compound & space group & theory & atomic volume [Å3/atom] \\
\hline
CaIn2N2 & R-3m & r2SCAN meta-GGA & 16.3 \\